Simulation summary

HSE gives O6 Sn3 W1 (P-1) a volume per atom of 17 A^3/atom.